Relaxed structures from a DFT study of these cases:
- an O vacancy with 2 N in place of 2 O beside it near the interface of amorphous SiO2 on amorphous InGaZnO4
- an O vacancy near the interface of amorphous SiO2 on amorphous InGaZnO4

They can include metastable forms and reference structures, such as a clean host or a free molecule. Learned potentials proposed many of the starting structures, and made any amorphous part.

A periodic cell (Ga20In20N2O147Si35Zn20, charge +3, net moment 1 μB), relaxed in HSE06:
244
Lattice="11 0 0 0 11 0 0 0 26.3236" pbc="T T T"
O 6.834 4.54 0.019
Si 9.217 10.11 0.118
O 6.61 1.908 0.346
O 7.528 9.99 0.251
O 4.499 10.358 0.393
O 9.675 0.57 0.461
O 4.572 3.807 0.528
O 1.542 7.482 0.539
Zn 8.756 2.18 0.591
Zn 0.431 5.817 0.55
Ga 6.179 0.189 0.732
O 1.989 2.55 0.707
O 1.812 10.421 0.788
In 5.4 5.819 0.898
O 9.551 6.01 1.101
O 6.788 7.378 1.117
O 9.945 9.074 1.172
Ga 0.813 8.878 1.812
Zn 2.953 3.955 1.853
In 8.701 7.59 2.039
In 1.682 1.089 2.135
O 9.095 3.138 2.251
O 1.011 4.831 2.253
Zn 4.389 9.587 2.43
O 6.01 10.994 2.54
O 4.302 5.526 2.65
O 2.423 8.593 2.844
Ga 10.637 3.752 2.954
O 0.563 10.472 3.149
O 3.322 0.074 3.192
O 6.013 3.053 3.183
O 10.73 7.627 3.179
O 3.122 2.672 3.308
O 0.549 2.251 3.615
Zn 7.829 2.616 3.565
Zn 3.482 7.107 3.553
In 4.87 1.412 3.756
Ga 5.539 4.697 3.793
O 8.07 8.67 3.805
Zn 0.677 6.073 3.877
O 4.954 8.377 3.926
O 7.041 5.796 4.018
Zn 7.212 10.432 3.989
Ga 2.102 10.008 4.137
O 8.452 0.907 4.369
O 10.199 4.711 4.567
Zn 6.586 7.582 4.631
In 10.573 0.7 4.694
O 2.328 6.279 4.897
In 9.864 8.335 4.938
Ga 2.348 2.366 4.953
O 5.685 0.058 5.298
O 1.794 0.656 5.41
O 4.788 4.866 5.462
O 7.275 3.301 5.643
In 8.272 5.206 5.593
O 4.212 2.234 5.692
O 2.64 9.123 5.651
Zn 4.753 9.274 5.733
O 10.77 9.929 5.81
O 1.816 3.669 6.209
Ga 3.094 5.08 6.174
O 0.171 7.119 6.19
Zn 10.798 3.797 6.297
O 8.573 7.276 6.297
In 7.972 1.415 6.428
O 10.12 1.955 6.361
Ga 1.901 7.641 6.466
O 6.057 7.987 6.63
Ga 5.551 3.587 6.657
Ga 4.62 0.863 6.889
O 8.195 10.392 6.993
In 1.964 10.587 7.271
O 9.407 4.924 7.379
O 3.111 6.508 7.364
Ga 7.561 8.718 7.532
O 4.242 10.161 7.475
O 6.037 1.827 7.588
Zn 10.023 9.995 7.611
O 6.535 4.969 7.663
Ga 10.074 6.774 7.653
O 3.972 4.021 7.816
Zn 5.282 6.632 7.856
O 2.984 1.28 8.051
O 1.637 8.685 8.169
Ga 2.431 3.005 8.286
Zn 10.369 1.766 8.365
O 8.42 2.308 8.423
O 9.336 8.32 8.535
O 0.307 0.075 8.564
Ga 7.929 4.138 8.6
O 0.59 3.284 8.701
O 0.404 6.185 8.879
Ga 6.731 1.585 9.338
O 6.931 9.178 9.255
In 2.333 7.027 9.374
O 4.438 7.594 9.401
In 4.799 9.584 9.414
Zn 4.76 4.156 9.708
Ga 10.857 4.657 9.718
O 6.52 3.337 10.011
O 9.002 4.713 10.016
Zn 0.986 9.721 10.047
O 5.297 0.501 10.078
O 3.045 3.047 10.114
O 6.46 6.156 10.533
In 8.665 9.082 10.502
O 3.54 5.587 10.555
O 2.916 10.115 10.633
O 7.81 0.936 10.726
In 3.261 1.113 10.734
O 1.45 8.011 11.085
O 10.368 10.289 11.101
Ga 8.072 5.83 11.227
Ga 4.895 6.738 11.188
O 0.564 4.897 11.407
Zn 2.427 4.278 11.491
O 9.193 7.249 11.536
Zn 6.525 10.842 11.574
O 9.924 2.409 11.802
In 7.894 2.732 11.757
Ga 10.768 0.819 12.038
O 4.737 8.36 12.071
O 1.529 1.393 12.186
O 7.371 9.222 12.223
O 4.222 1.864 12.408
In 0.253 6.918 12.366
O 7.841 4.629 12.595
In 2.784 8.81 12.699
Zn 10.71 3.87 12.898
O 4.676 5.611 13.092
O 2.28 6.791 13.322
O 5.758 10.911 13.347
Zn 8.562 8.144 13.361
O 6.516 2.438 13.486
O 2.509 4.174 13.472
Ga 5.795 8.982 13.532
Si 5.226 1.417 13.621
O 10.366 8.596 13.559
O 10.29 5.702 13.692
In 2.55 2.105 13.872
In 6.245 4.46 13.902
Si 3.224 5.612 13.903
O 10.578 0.396 14.027
O 1.572 9.805 13.996
O 6.983 7.81 14.429
Si 0.043 9.768 14.421
N 10.386 3.077 14.645
O 4.206 8.99 14.561
O 4.277 1.659 14.886
Si 10.768 1.568 15.261
Si 9.933 5.47 15.255
N 9.51 3.795 15.414
O 3.478 5.729 15.482
O 6.463 5.418 15.588
O 1.42 1.518 15.679
O 8.824 6.564 15.716
Si 7.22 6.804 15.743
O 10.389 9.692 15.918
O 0.259 5.649 16.144
Si 4.139 9.563 16.088
O 5.473 10.444 16.263
O 2.799 10.412 16.394
O 9.901 1.144 16.506
O 4.491 3.762 16.801
O 7.91 10.589 16.795
Si 9.504 10.628 16.941
Si 2.29 0.794 17.014
Si 3.701 5.157 16.989
O 6.712 7.53 17.075
O 4.218 8.414 17.204
Si 6.468 0.096 17.345
O 6.159 1.69 17.335
O 3.492 1.608 17.668
O 2.24 4.959 17.664
Si 0.684 5.431 17.679
Si 4.832 2.522 17.774
Si 5.333 7.499 17.937
O 4.631 6.053 17.957
O 1.191 0.634 18.139
O 10.762 4.334 18.44
O 0.483 6.883 18.363
O 9.945 10.413 18.467
O 6.241 10.584 18.854
Si 10.944 0.5 19.157
O 10.155 1.893 19.287
O 5.08 3.067 19.275
O 5.766 8.058 19.392
Si 10.413 3.418 19.736
O 2.469 7.967 19.69
Si 0.996 7.304 19.823
Si 5.743 9.575 20.006
O 4.192 9.829 20.388
O 3.078 4.185 20.513
Si 4.635 3.825 20.622
O 9.13 3.951 20.583
O 0.051 8.381 20.568
O 0.464 10.982 20.572
O 0.681 3.386 20.73
O 1.081 5.959 20.696
O 5.368 5.255 20.878
Si 3.234 8.659 20.94
Si 1.676 4.552 21.183
O 6.574 9.767 21.361
Si 0.592 9.638 21.45
O 4 7.486 21.742
O 4.907 2.895 21.912
O 2.122 9.35 21.882
Si 5.011 6.284 22.078
Si 8.777 3.929 22.162
O 7.47 3.037 22.46
O 6.397 6.959 22.514
O 8.531 5.429 22.742
O 1.819 4.692 22.777
O 8.822 8.066 22.818
O 10.766 9.827 22.801
Si 6.672 10.383 22.867
O 6.006 0.844 22.973
Si 6.049 2.443 22.955
O 10.067 3.412 22.987
Si 7.858 6.828 23.14
O 8.262 10.621 23.107
O 4.342 5.424 23.307
Si 9.345 9.48 23.424
Si 2.895 4.999 23.919
O 6.032 9.437 23.999
O 5.716 2.983 24.457
Si 10.479 3.454 24.547
O 0.631 2.346 24.79
O 2.913 3.627 24.795
O 2.429 6.287 24.805
O 7.654 6.813 24.771
O 9.529 9.403 25.024
O 2.801 9.074 25.132
O 2.868 0.891 25.192
O 10.828 4.936 25.169
O 9.063 3.201 25.338
Si 2.123 2.347 25.411
In 6.364 8.338 25.625
Si 2.766 7.558 25.749
In 8.687 5.268 25.75
Si 5.869 3.244 26.038
Si 2.986 10.458 25.971
O 4.333 7.339 26.25

A periodic cell (Ga20In20N2O147Si35Zn20, charge +2), relaxed in HSE06:
244
Lattice="11 0 0 0 11 0 0 0 26.3236" pbc="T T T"
O 6.805 4.562 0.024
Si 9.214 10.126 0.087
O 7.526 10.002 0.244
O 9.656 0.6 0.37
O 6.623 1.943 0.42
O 4.512 10.403 0.393
O 4.548 3.827 0.568
Zn 0.436 5.876 0.562
O 1.552 7.537 0.553
Ga 6.2 0.211 0.745
Zn 8.762 2.201 0.658
O 1.984 2.604 0.725
O 1.829 10.485 0.804
In 5.388 5.844 0.915
O 9.558 6.074 1.105
O 6.797 7.389 1.139
O 9.958 9.127 1.162
Zn 2.931 4.027 1.891
Ga 0.826 8.949 1.85
In 8.72 7.648 2.06
In 1.718 1.157 2.173
O 9.105 3.216 2.261
O 1.03 4.902 2.259
Zn 4.386 9.66 2.434
O 6.04 0.041 2.546
O 4.313 5.592 2.675
O 2.437 8.678 2.866
Ga 10.652 3.822 2.969
O 3.356 0.144 3.218
O 6.049 3.162 3.173
O 10.753 7.697 3.178
O 0.592 10.548 3.161
O 3.136 2.721 3.314
O 0.558 2.317 3.605
Zn 7.866 2.74 3.632
Zn 3.499 7.192 3.557
In 4.918 1.506 3.723
Ga 5.574 4.792 3.819
O 8.108 8.761 3.795
Zn 0.691 6.142 3.914
O 4.981 8.451 3.891
O 7.086 5.88 4.036
Zn 7.278 10.544 4.002
Ga 2.118 10.102 4.192
O 8.51 1.009 4.386
O 10.202 4.811 4.551
Zn 6.616 7.675 4.588
In 10.624 0.784 4.73
O 2.361 6.372 4.9
In 9.895 8.413 4.947
Ga 2.419 2.443 4.999
O 5.75 0.187 5.263
O 1.859 0.735 5.45
O 4.844 5 5.496
O 7.329 3.369 5.626
O 4.314 2.391 5.659
In 8.248 5.317 5.69
O 2.706 9.201 5.67
Zn 4.8 9.401 5.665
O 10.849 9.985 5.782
O 1.848 3.799 6.137
Zn 10.854 3.914 6.245
Ga 3.126 5.165 6.178
O 0.211 7.168 6.182
O 8.614 7.384 6.32
O 10.191 2.074 6.362
In 8.045 1.506 6.471
Ga 1.936 7.729 6.459
O 6.108 8.117 6.556
Ga 5.629 3.694 6.674
Ga 4.712 1.023 6.848
O 8.304 10.45 6.906
O 9.508 5.02 7.394
O 3.177 6.607 7.36
O 4.33 10.312 7.379
In 2.105 10.688 7.403
Ga 7.642 8.799 7.466
O 6.131 1.917 7.636
O 6.681 5.109 7.558
Zn 10.125 10.076 7.601
Zn 5.291 6.764 7.717
Ga 10.174 6.844 7.693
O 4.046 4.136 7.851
O 3.111 1.452 7.969
O 1.615 8.734 8.14
Zn 10.48 1.904 8.36
O 8.529 2.405 8.428
O 0.363 0.193 8.545
Ga 2.59 3.098 8.469
O 9.428 8.394 8.531
Ga 8.027 4.244 8.642
O 0.763 3.37 8.792
O 0.496 6.285 8.937
O 7.017 9.33 9.171
O 4.512 7.866 9.269
In 4.927 9.864 9.299
In 2.408 7.184 9.39
Ga 6.861 1.752 9.45
Zn 4.915 4.308 9.699
Ga 10.997 4.733 9.798
O 6.651 3.553 9.889
O 2.925 10.355 10.024
O 9.135 4.822 10.051
Zn 1.05 9.794 10.081
O 5.443 0.644 10.251
O 3.298 3.104 10.29
O 6.66 6.461 10.355
O 3.76 5.792 10.452
In 8.694 9.04 10.456
O 7.999 1.081 10.783
In 3.309 1.128 10.894
Ga 5.076 7.079 10.885
O 10.397 10.305 11.042
O 1.647 8.124 11.249
Ga 8.072 5.819 11.265
O 0.858 5.034 11.4
O 9.247 7.247 11.55
O 10.168 2.595 11.649
Zn 2.767 4.506 11.58
Zn 6.776 10.966 11.699
Ga 10.79 0.898 11.866
In 8.12 2.77 12.046
O 1.532 1.422 12.158
O 4.72 8.29 12.22
O 7.378 9.173 12.162
In 0.27 6.951 12.343
O 6.026 2.271 12.581
O 7.492 4.696 12.557
O 3.873 0.626 12.855
Zn 0.072 3.833 12.893
O 4.058 4.907 13.116
In 2.806 8.608 13.104
Zn 8.601 8.105 13.335
Si 5.237 1.204 13.546
O 10.386 8.664 13.526
O 10.28 5.661 13.615
O 2.097 6.641 13.576
Ga 5.891 8.974 13.571
O 6.189 10.884 13.643
O 1.875 3.916 13.823
In 5.856 3.997 13.843
O 10.34 0.49 13.893
O 1.527 9.985 13.995
In 2.477 1.81 14.055
Si 2.807 5.264 14.124
N 8.394 2.582 14.191
Si 10.976 9.913 14.357
O 7.07 7.738 14.454
N 9.8 3.347 14.56
O 4.269 8.982 14.647
O 4.644 2.207 14.664
Si 9.637 1.693 14.886
Si 9.862 5.048 15.046
O 5.997 5.383 15.238
O 3.247 5.499 15.641
O 8.562 5.831 15.58
Si 7.074 6.482 15.578
O 10.347 9.764 15.845
O 1.812 1.589 15.909
O 0.052 5.191 16.12
Si 4.175 9.514 16.201
O 5.424 10.515 16.317
O 9.761 1.203 16.386
O 2.802 10.257 16.556
O 7.897 10.527 16.782
Si 9.491 10.669 16.892
O 4.378 3.611 17.05
O 6.736 7.103 17.03
Si 2.399 0.733 17.135
Si 3.554 4.985 17.148
O 4.385 8.307 17.212
Si 6.491 0.069 17.384
O 6.273 1.677 17.447
Si 0.513 5.232 17.666
O 2.075 4.805 17.801
O 3.711 1.291 17.903
Si 5.4 7.285 17.933
Si 4.888 2.386 17.956
O 4.499 5.95 18.043
O 0.339 6.75 18.231
O 1.271 0.644 18.268
O 9.987 10.428 18.384
O 10.564 4.237 18.507
O 6.3 10.474 18.864
Si 10.969 0.461 19.172
O 10.11 1.806 19.355
O 5.896 7.911 19.351
O 5.168 2.92 19.452
O 2.38 7.875 19.517
Si 0.911 7.205 19.67
Si 10.333 3.326 19.818
Si 5.762 9.429 19.959
O 4.181 9.647 20.225
O 3.072 4.092 20.542
O 10.988 8.277 20.457
O 1.057 5.88 20.568
O 0.378 10.878 20.599
Si 4.623 3.72 20.726
O 9.049 3.842 20.663
O 0.638 3.341 20.767
Si 3.18 8.518 20.774
O 5.39 5.136 20.941
Si 1.655 4.515 21.159
Si 0.548 9.495 21.39
O 6.499 9.68 21.359
O 3.941 7.342 21.575
O 2.096 9.205 21.749
O 4.82 2.833 22.055
Si 4.983 6.226 22.063
Si 8.71 3.864 22.239
O 6.341 6.949 22.504
O 7.417 2.963 22.556
O 1.787 4.76 22.746
O 8.435 5.369 22.781
O 8.783 7.987 22.817
O 10.777 9.638 22.781
Si 6.663 10.313 22.847
O 5.993 0.768 23.007
Si 5.998 2.366 23.046
O 10.028 3.396 23.044
O 8.268 10.547 23.023
Si 7.787 6.784 23.158
O 4.309 5.435 23.327
Si 9.33 9.4 23.398
Si 2.843 5.05 23.915
O 6.052 9.372 23.993
O 5.663 2.901 24.542
Si 10.461 3.471 24.597
O 0.616 2.365 24.823
O 2.862 3.691 24.804
O 2.397 6.358 24.784
O 7.596 6.791 24.786
O 9.494 9.381 25.002
O 2.808 9.128 25.142
O 2.876 0.948 25.205
O 10.822 4.961 25.19
Si 2.111 2.394 25.436
O 9.051 3.233 25.399
In 6.354 8.342 25.659
In 8.671 5.29 25.796
Si 2.759 7.608 25.752
Si 2.993 10.514 25.985
Si 5.85 3.251 26.101
O 4.326 7.36 26.246

A periodic cell (Ga20In20N2O147Si35Zn20, charge +2), relaxed in HSE06:
244
Lattice="11 0 0 0 11 0 0 0 26.3236" pbc="T T T"
Si 9.214 10.126 0.08
O 7.524 10.009 0.206
O 6.612 1.947 0.334
O 9.653 0.601 0.37
O 4.514 10.396 0.36
O 4.555 3.841 0.526
O 1.545 7.525 0.53
Zn 8.765 2.213 0.63
Zn 0.437 5.857 0.553
Ga 6.199 0.224 0.702
O 1.978 2.586 0.697
O 1.831 10.473 0.782
In 5.4 5.85 0.895
O 9.559 6.066 1.078
O 6.802 7.398 1.117
O 9.953 9.121 1.152
Ga 0.823 8.93 1.832
Zn 2.943 4.012 1.853
In 8.725 7.631 2.047
In 1.725 1.141 2.152
O 9.119 3.204 2.245
O 1.036 4.881 2.239
Zn 4.404 9.644 2.392
O 6.056 0.04 2.503
O 4.329 5.574 2.648
O 2.441 8.651 2.834
Ga 10.665 3.8 2.962
O 6.072 3.135 3.133
O 0.596 10.524 3.14
O 3.371 0.118 3.187
O 10.763 7.671 3.164
O 3.141 2.693 3.261
Zn 3.509 7.17 3.529
O 0.571 2.296 3.599
Zn 7.888 2.719 3.624
In 4.933 1.485 3.696
Ga 5.606 4.769 3.773
O 4.991 8.438 3.843
O 8.129 8.748 3.776
Zn 0.702 6.115 3.905
O 7.114 5.868 3.986
Zn 7.297 10.531 3.958
Ga 2.132 10.072 4.149
O 8.532 0.983 4.368
Zn 6.625 7.659 4.54
O 10.229 4.78 4.552
In 10.634 0.757 4.727
Ga 2.424 2.418 4.949
O 2.383 6.334 4.873
In 9.921 8.397 4.934
O 5.795 0.17 5.23
O 1.859 0.71 5.404
O 4.873 4.96 5.444
O 4.299 2.339 5.606
O 7.373 3.356 5.585
O 2.72 9.177 5.633
Zn 4.829 9.4 5.617
In 8.267 5.31 5.658
O 10.881 9.958 5.786
O 1.862 3.755 6.126
Ga 3.161 5.123 6.148
O 0.243 7.146 6.176
Zn 10.856 3.862 6.269
O 8.64 7.373 6.297
O 10.182 2.024 6.375
Ga 1.974 7.697 6.429
In 8.039 1.469 6.458
O 6.125 8.104 6.493
Ga 5.669 3.674 6.635
Ga 4.732 1.017 6.838
O 8.34 10.42 6.906
O 3.217 6.584 7.316
O 4.35 10.291 7.333
In 2.108 10.66 7.317
O 9.508 5 7.375
Ga 7.671 8.756 7.41
O 6.712 5.128 7.487
O 6.146 1.955 7.572
Zn 10.151 10.033 7.613
Zn 5.327 6.732 7.652
Ga 10.228 6.791 7.692
O 4.036 4.099 7.75
O 3.119 1.402 7.947
O 1.694 8.713 8.134
Ga 2.543 3.068 8.339
Zn 10.474 1.831 8.385
O 0.415 0.145 8.536
O 8.526 2.359 8.454
O 9.499 8.334 8.524
Ga 8.04 4.253 8.616
O 0.72 3.342 8.688
O 0.549 6.213 8.925
O 7.064 9.226 9.127
O 4.607 7.78 9.241
In 4.981 9.784 9.227
In 2.459 7.127 9.354
Ga 6.938 1.837 9.499
Zn 4.843 4.241 9.616
O 6.606 3.624 9.785
Ga 0.039 4.664 9.798
O 9.183 4.738 10.03
Zn 1.167 9.719 10.034
O 5.55 0.627 10.063
O 3.191 3.108 10.15
O 3.078 10.289 10.129
O 3.776 5.746 10.371
In 8.719 8.871 10.434
O 6.747 6.384 10.53
In 3.498 1.159 10.784
Ga 5.115 6.966 10.878
O 7.929 1.213 10.984
O 10.503 10.163 11.039
O 1.65 8.014 11.201
Ga 8.127 5.586 11.343
O 0.847 4.926 11.435
Zn 2.814 4.491 11.535
O 9.227 7.114 11.586
Zn 6.715 10.912 11.582
O 10.476 2.345 11.672
Ga 0.072 0.654 11.941
O 7.395 9.191 12.08
O 1.857 1.028 12.246
O 4.69 8.174 12.194
In 0.226 6.869 12.338
O 4.441 1.963 12.463
In 8.542 2.476 12.455
O 7.778 4.376 12.633
Zn 0.077 3.83 13.01
In 2.778 8.445 13.049
O 3.914 4.894 13.057
Zn 8.532 8.123 13.274
O 5.697 10.814 13.254
Ga 5.762 8.971 13.507
O 1.955 6.609 13.597
O 10.33 8.528 13.55
Si 5.323 1.344 13.696
O 10.266 5.571 13.683
In 2.655 2.068 13.867
O 6.763 2.088 13.872
O 10.584 0.294 13.957
O 1.798 3.939 14.085
Si 2.785 5.293 14.113
O 1.543 9.631 14.15
N 9.824 2.821 14.345
Si 10.993 9.679 14.439
O 7.019 7.989 14.459
O 4.191 8.938 14.631
In 7.107 3.954 14.668
O 4.295 1.503 14.92
Si 10.623 1.529 15.133
Si 9.796 5.308 15.209
O 6.157 5.587 15.23
N 9.113 3.736 15.262
O 1.281 1.528 15.617
O 3.295 5.703 15.586
Si 7.08 6.821 15.634
O 8.651 6.39 15.666
O 10.265 9.635 15.905
Si 4.061 9.569 16.132
O 0.09 5.433 16.162
O 5.409 10.422 16.3
O 9.835 1.109 16.444
O 2.727 10.436 16.405
O 7.834 10.595 16.822
Si 2.158 0.831 16.95
O 4.485 3.787 16.851
Si 9.431 10.609 16.919
O 6.585 7.447 17.025
Si 3.59 5.123 17.054
O 6.075 1.69 17.336
O 4.121 8.431 17.261
Si 6.397 0.094 17.366
O 3.361 1.654 17.608
O 2.133 4.848 17.732
Si 0.571 5.313 17.685
Si 4.731 2.498 17.783
Si 5.241 7.478 17.935
O 4.497 6.054 18.016
O 1.088 0.674 18.104
O 0.386 6.796 18.32
O 9.882 10.388 18.443
O 10.652 4.247 18.483
O 6.162 10.607 18.88
Si 10.878 0.465 19.143
O 4.974 2.977 19.306
O 10.058 1.829 19.361
O 5.745 8.05 19.366
O 2.381 7.908 19.638
Si 10.337 3.354 19.793
Si 0.908 7.242 19.771
Si 5.671 9.557 19.998
O 4.107 9.773 20.35
O 10.968 8.325 20.518
O 0.457 10.911 20.521
Si 4.569 3.769 20.645
O 9.059 3.912 20.624
O 3.02 4.158 20.553
O 0.997 5.909 20.662
O 0.622 3.34 20.768
O 5.339 5.186 20.865
Si 3.159 8.587 20.887
Si 1.607 4.527 21.198
Si 0.532 9.57 21.405
O 6.485 9.765 21.359
O 3.952 7.419 21.663
O 4.851 2.848 21.936
O 2.05 9.247 21.853
Si 4.975 6.242 22.041
Si 8.72 3.903 22.204
O 7.419 3.003 22.495
O 6.354 6.934 22.471
O 10.705 9.798 22.746
O 1.753 4.727 22.785
O 8.47 5.406 22.768
O 8.772 8.042 22.794
Si 6.615 10.36 22.868
O 5.955 0.82 23.022
Si 5.994 2.418 22.987
O 10.025 3.406 23.011
Si 7.799 6.815 23.136
O 8.209 10.593 23.086
O 4.301 5.409 23.279
Si 9.297 9.456 23.399
Si 2.852 5.028 23.913
O 5.987 9.389 23.979
O 5.658 2.988 24.469
Si 10.462 3.475 24.566
O 0.616 2.365 24.786
O 2.882 3.663 24.79
O 2.422 6.336 24.782
O 7.601 6.821 24.762
O 9.513 9.387 24.994
O 2.803 9.114 25.12
O 2.867 0.929 25.172
O 10.824 4.962 25.164
Si 2.107 2.376 25.411
O 9.051 3.236 25.365
In 6.342 8.358 25.643
Si 2.761 7.599 25.741
In 8.676 5.302 25.758
Si 5.849 3.273 26.043
Si 2.99 10.5 25.959
O 4.328 7.368 26.24
O 6.814 4.574 26.314

A periodic cell (Ga20In20N2O147Si35Zn20, charge +1, net moment 1 μB), relaxed in HSE06:
244
Lattice="11 0 0 0 11 0 0 0 26.3236" pbc="T T T"
Si 9.323 10.096 0.071
O 4.736 10.327 0.068
O 7.632 9.979 0.183
O 9.765 0.57 0.371
O 6.718 1.907 0.392
O 1.589 7.5 0.521
Zn 8.843 2.163 0.562
O 4.651 3.774 0.556
Zn 0.467 5.827 0.553
Ga 6.274 0.17 0.707
O 2.175 2.512 0.727
O 2.097 10.441 0.825
In 5.416 5.809 0.907
O 9.568 6.064 1
O 6.697 7.447 1.107
O 10.032 9.079 1.148
In 8.668 7.627 1.873
Ga 0.956 8.782 1.878
Zn 3.016 3.897 1.971
O 9.078 3.245 2.146
In 1.913 1.036 2.199
O 1.081 4.768 2.17
O 6.057 10.831 2.479
O 4.331 5.448 2.666
Zn 4.628 9.441 2.702
Ga 10.712 3.647 2.826
O 2.744 8.51 2.826
O 10.995 7.557 3.09
O 6.005 2.88 3.188
O 0.753 10.293 3.16
O 0.47 2.055 3.314
O 3.513 10.992 3.348
Zn 7.871 2.552 3.44
O 3.138 2.581 3.467
O 8.191 8.611 3.627
Zn 3.687 7.037 3.736
Ga 5.573 4.557 3.778
Zn 7.443 10.365 3.818
O 7.03 5.67 3.889
Zn 0.826 5.963 3.851
In 5.035 1.259 4.025
Ga 2.268 9.873 4.144
O 8.576 0.911 4.231
O 5.153 8.274 4.259
O 10.377 4.587 4.449
In 10.663 0.665 4.643
Zn 6.87 7.474 4.796
In 9.975 8.236 4.779
O 2.426 6.189 4.936
Ga 2.54 2.247 5.188
In 8.439 5.012 5.327
O 6.209 10.959 5.256
O 4.789 4.622 5.442
O 1.728 0.606 5.461
O 7.34 3.24 5.569
O 2.635 9.075 5.704
O 8.595 7.015 5.805
O 10.331 9.956 5.764
O 4.225 1.908 5.93
Zn 5.091 9.413 5.953
O 0.21 7.083 6.105
In 7.972 1.296 6.315
O 10.174 1.926 6.292
O 1.869 3.623 6.282
Zn 10.875 3.744 6.256
Ga 3.171 5.017 6.261
Ga 1.933 7.574 6.495
Ga 5.69 3.573 6.717
O 6.213 8.061 6.973
O 9.465 4.844 7.243
In 2.026 10.547 7.304
O 3.168 6.479 7.406
O 6.172 1.898 7.536
Ga 10 6.695 7.488
O 4.224 10.222 7.546
Ga 4.536 1.04 7.665
O 6.536 4.942 7.738
Zn 9.95 9.96 7.656
O 8.005 10.684 7.718
O 4.025 3.991 7.883
Zn 5.276 6.658 8.024
Ga 7.485 8.884 8.024
O 1.585 8.66 8.119
O 9.211 8.214 8.227
O 2.778 1.368 8.338
Zn 10.478 1.791 8.306
O 8.585 2.279 8.366
O 0.31 0.032 8.518
Ga 2.457 3.185 8.519
Ga 7.979 4.051 8.577
O 0.345 6.225 8.778
O 0.631 3.361 8.908
Ga 7.029 1.325 9.216
In 2.19 7.124 9.412
O 4.342 7.633 9.508
O 5.146 0.712 9.591
Ga 10.73 4.804 9.738
O 6.853 9.052 9.748
In 4.804 9.623 9.684
Zn 5.078 4.089 9.81
O 8.877 5.064 9.846
O 6.777 3.14 9.905
Zn 0.871 9.859 10.109
O 3.307 3.241 10.287
O 6.003 5.751 10.626
O 2.895 10.209 10.635
In 3.244 1.234 10.733
O 7.726 0.592 10.758
O 3.02 5.827 10.788
O 1.357 8.226 11.131
In 8.36 9.626 11.148
Ga 7.783 5.877 11.163
O 10.369 10.599 11.155
Ga 4.574 6.703 11.289
O 9.793 2.686 11.378
O 0.27 5.136 11.484
Zn 2.104 4.255 11.556
O 8.678 7.442 11.58
Ga 10.801 1.247 11.817
In 7.759 2.45 11.751
O 1.46 2.034 11.978
O 4.782 8.428 12.093
O 5.779 2.457 12.425
O 7.756 4.558 12.511
In 0.311 7.095 12.464
Zn 9.926 4.21 12.643
In 2.82 9.108 12.676
O 3.62 0.877 12.753
O 4.492 5.756 13.121
O 7.55 9.457 13.145
Si 4.993 1.407 13.429
O 10.331 8.899 13.395
O 2.324 4.345 13.528
O 2.201 7.04 13.502
Zn 8.661 7.776 13.584
Ga 5.827 8.821 13.633
In 5.83 4.208 13.65
O 5.729 0.059 13.82
O 10.566 0.839 13.779
N 8.286 1.707 13.834
O 10.009 6.2 13.791
O 1.544 10.208 13.819
In 2.357 2.253 13.973
Si 3.067 5.742 13.977
Si 10.994 10.161 14.152
Zn 7.545 0.026 14.302
O 6.921 7.354 14.445
O 4.494 2.522 14.498
N 10.136 3.668 14.517
O 4.227 8.97 14.609
Si 9.726 2.084 14.703
Si 9.971 5.241 15.131
O 6.248 4.938 15.439
O 3.386 5.714 15.566
Si 7.085 6.261 15.687
O 10.354 10.079 15.658
O 1.854 1.754 15.832
O 8.636 5.803 15.861
O 0.201 5.575 16.105
Si 4.131 9.529 16.142
O 9.758 1.542 16.226
O 5.435 10.454 16.368
O 2.801 10.366 16.465
O 7.894 10.79 16.462
Si 9.519 0.005 16.684
Si 2.403 0.849 17.031
O 4.33 3.681 16.99
O 6.657 7.054 17.027
Si 3.579 5.092 17.057
O 4.304 8.333 17.188
Si 6.503 0.149 17.317
O 6.234 1.739 17.359
Si 0.596 5.446 17.648
O 2.113 4.9 17.724
O 3.7 1.368 17.866
Si 4.867 2.478 17.893
Si 5.344 7.339 17.916
O 1.242 0.74 18.146
O 4.473 5.994 18.065
O 9.878 10.701 18.206
O 0.511 6.938 18.278
O 10.587 4.472 18.459
O 6.542 10.522 18.791
Si 10.93 0.629 19.048
O 10.125 2.009 19.25
O 5.903 8.003 19.294
O 5.232 3.017 19.374
O 2.558 8.03 19.566
Si 10.356 3.518 19.742
Si 1.103 7.335 19.713
Si 5.913 9.52 19.9
O 4.357 9.839 20.225
O 3.116 4.042 20.499
O 0.142 8.38 20.48
O 0.298 10.995 20.469
O 1.266 5.998 20.587
O 0.663 3.475 20.677
Si 4.69 3.801 20.665
O 9.11 4.026 20.658
Si 3.327 8.742 20.802
O 5.336 5.278 20.861
Si 1.741 4.564 21.123
Si 0.628 9.678 21.329
O 6.704 9.723 21.276
O 4.059 7.574 21.663
O 2.206 9.519 21.667
O 4.97 2.932 21.993
Si 5.029 6.341 22.042
Si 8.822 3.934 22.248
O 6.462 6.937 22.439
O 7.541 3.007 22.526
O 1.865 4.717 22.719
O 10.861 9.767 22.725
O 8.898 8.021 22.813
Si 6.775 10.342 22.785
O 6.095 0.802 22.891
O 8.545 5.397 22.927
Si 6.115 2.4 22.991
O 10.156 3.413 22.991
O 8.363 10.585 23.049
Si 7.866 6.85 23.187
O 4.349 5.514 23.284
Si 9.445 9.446 23.386
Si 2.908 5.048 23.891
O 6.128 9.357 23.863
O 5.772 2.882 24.503
Si 10.563 3.463 24.56
O 2.394 6.342 24.735
O 0.723 2.377 24.838
O 2.965 3.688 24.783
O 7.618 6.886 24.799
O 9.671 9.4 24.975
O 2.958 0.918 25.127
O 2.838 9.092 25.082
O 10.889 4.954 25.154
O 9.129 3.206 25.311
Si 2.235 2.371 25.43
In 6.242 8.428 25.627
In 8.714 5.278 25.665
Si 2.782 7.581 25.706
Si 3.145 10.481 25.902
Si 5.947 3.222 26.073
O 4.339 7.293 26.175
O 6.877 4.557 26.301
